[r2SCAN+D3(BJ)] Pt5SSe4Te5 (P3m1): D(E) averaged from about 0.4 eV below to about 0.4 eV above EF = 0.348 states/eV per atom
[r²SCAN] Mg2In3 (R-3m), neutral indium-on-magnesium antisite, 35-atom cell: D(E) averaged from about 0.4 eV below to about 0.4 eV above EF = 0.345 states/eV per atom
[SOGGA] Pt2CuAl2 (P4/mbm), iridium replacing platinum, 1 in 12: D(E) averaged from about 0.4 eV below to about 0.4 eV above EF = 0.242 states/eV per atom
[BEEF-vdW] Mo6PtAg (Pm-3): D(E) averaged from about 0.4 eV below to about 0.4 eV above EF = 0.974 states/eV per atom
[optB88-vdW] Ti4NbAl11 (P4mm): D(E) averaged from about 0.4 eV below to about 0.4 eV above EF = 0.434 states/eV per atom
[vdW-DF] NbMo5PtAg (Pmm2), gold replacing silver, 1 in 4: D(E) averaged from about 0.4 eV below to about 0.4 eV above EF = 1.005 states/eV per atom
[rev-vdW-DF2] Cu7Zn (Fm-3m): D(E) averaged from about 0.4 eV below to about 0.4 eV above EF = 0.286 states/eV per atom
[r²SCAN] VWGeSi3 (Amm2), Fe substituting for W, 1 in 6: D(E) averaged from about 0.4 eV below to about 0.4 eV above EF = 0.316 states/eV per atom
[GGA-PBEsol] Nb8Zr (C2/m): D(E) averaged from about 0.4 eV below to about 0.4 eV above EF = 1.396 states/eV per atom
[GGA-PBEsol] Hf5Zr3S4 (Cm) (remark: doubtful: the average over energy may be far from the value at the Fermi level itself, and can even change the other way): D(E) averaged from about 0.4 eV below to about 0.4 eV above EF = 0.504 states/eV per atom
[revTPSS] Ba2AgAuAs2 (P-6m2): D(E) averaged from about 0.4 eV below to about 0.4 eV above EF = 0.127 states/eV per atom
[GGA-PBEsol] TiPdNi4 (F-43m), iron replacing palladium, 1 in 4: D(E) averaged from about 0.4 eV below to about 0.4 eV above EF = 1.100 states/eV per atom, spin polarization P close to the Fermi level = -20.52 %, M_tot per cell = 5.042 μB, largest single-site spin moment (m_max) = 3.040 μB
[r²SCAN] Sc4Zn (I4/mmm), Cd substituting for Zn, 1 in 5: D(E) averaged from about 0.4 eV below to about 0.4 eV above EF = 1.376 states/eV per atom
[HSE] V2Ir3Al (P4/mmm): D(E) averaged from about 0.4 eV below to about 0.4 eV above EF = 0.561 states/eV per atom
[r²SCAN] SrCo3Ge2 (P6/mmm), iridium replacing cobalt, 1 in 18: D(E) averaged from about 0.4 eV below to about 0.4 eV above EF = 0.725 states/eV per atom
[r²SCAN] Ag3GeS4 (I-42m): D(E) averaged from about 0.4 eV below to about 0.4 eV above EF = 0.533 states/eV per atom